single Co atom adsorbed on suspended single-layer black phosphorus | r2SCAN+rVV10 (remark: the same atoms are lower as another defect; not checked against measurements) | binding energy of the free neutral atom to the sheet (positive if bound): 3.23 eV
potassium adatom on free-standing single-layer 1T-HfS₂ | r2SCAN+rVV10 (remark: depends on the cell's size; not checked against measurements) | binding energy of the free neutral atom to the sheet (positive if bound): 2.88 eV
N_i (intralayer) in free-standing monolayer 1T-SnSe₂ | rev-vdW-DF2 (remark: the same atoms are lower as another defect; not checked against measurements) | binding energy of the free neutral atom to the sheet (positive if bound): 3.09 eV
B interstitial inside the layer of free-standing monolayer 2H-MoSe₂ | DFT-HSE06 (remark: not checked against measurements) | binding energy of the free neutral atom to the sheet (positive if bound): 3.55 eV
gold adatom defect on an unsupported 2H-WS₂ monolayer with 4% in-plane biaxial tensile strain | r2SCAN+rVV10 (remark: not checked against measurements) | binding energy of the free neutral atom to the sheet (positive if bound): 0.98 eV
interstitial Mo inside the layer in free-standing monolayer 2H-MoS2 | rev-vdW-DF2 (remark: the same atoms are lower as another defect; not checked against measurements) | binding energy of the free neutral atom to the sheet (positive if bound): 2.47 eV
substrate-free 1L 2H-WSe₂ with one Ta adatom | rev-vdW-DF2 (remark: the same atoms are lower as another defect; not checked against measurements) | binding energy of the free neutral atom to the sheet (positive if bound): 2.86 eV
an adatom of In on free-standing monolayer 2H-MoTe2 | r2SCAN+rVV10 (remark: not checked against measurements) | binding energy of the free neutral atom to the sheet (positive if bound): 1.34 eV
intralayer S interstitial in free-standing monolayer Janus 2H-WSSe | r2SCAN+rVV10 (remark: the same atoms are lower as another defect; not checked against measurements) | binding energy of the free neutral atom to the sheet (positive if bound): -2.30 eV
interstitial Pt inside the layer in free-standing monolayer 1T-PtS2 | r2SCAN+rVV10 (remark: the same atoms are lower as another defect; not checked against measurements) | binding energy of the free neutral atom to the sheet (positive if bound): 3.20 eV
an adatom of Ti on the Se face on free-standing monolayer MoSSe (Janus 2H) | r2SCAN+rVV10 (remark: the same atoms are lower as another defect; not checked against measurements) | binding energy of the free neutral atom to the sheet (positive if bound): 1.84 eV
Ti adatom on free-standing monolayer h-BN | DFT-HSE06 (remark: not checked against measurements) | binding energy of the free neutral atom to the sheet (positive if bound): 0.36 eV
interstitial Ga inside the layer in free-standing monolayer GaTe | r2SCAN+rVV10 (remark: the same atoms are lower as another defect; not checked against measurements) | binding energy of the free neutral atom to the sheet (positive if bound): 0.94 eV
interstitial N inside the layer in free-standing monolayer MoSi2N4 | rev-vdW-DF2 (remark: the same atoms are lower as another defect; not checked against measurements) | binding energy of the free neutral atom to the sheet (positive if bound): -0.42 eV
an adatom of Sb on free-standing monolayer InSe | rev-vdW-DF2 (remark: not checked against measurements) | binding energy of the free neutral atom to the sheet (positive if bound): 0.33 eV
adsorbed O atom on an isolated single layer of 2D arsenic in the buckled honeycomb phase | DFT-HSE06 (remark: depends on the cell's size; not checked against measurements) | binding energy of the free neutral atom to the sheet (positive if bound): 3.76 eV